Calculated properties

Task: estimate the r2SCAN+rVV10 result for a gain peak (mostly the O-H stretch of hydrogen-bonded OH bonded to Si) in the infrared difference spectrum (after less before, reacting groups only, field normal to the surface, 20 cm-1 line width) of the step O-H* + SiMe3(NC4H8) → O-SiMe2(NC4H8)* + CH4 on alpha-cristobalite SiO2 (101) surface carrying 4.9 × 10¹⁴ single silanols/cm² (1.6 nm² surface cell) (remark: such values missed their lab check in r2SCAN+rVV10; the product may have lower forms).
Answer: ω_harm 2354 cm-1

Q: What does rev-vdW-DF2 give for the band of the bend of CH bonded to two C and Hf (the 5th highest in wavenumber of 6 such; 2 modes per cell) at the reacting site after the step HfCp(NMe2)3 → Hf(C5H5)(NMe2)2* + NMe2* on bare buckled-dimer Si(100)-p(2×2) surface (1.2 nm² surface cell) (remark: the product may have lower forms)?
A: The harmonic freq. (intensity-weighted avg.) is 906 cm-1.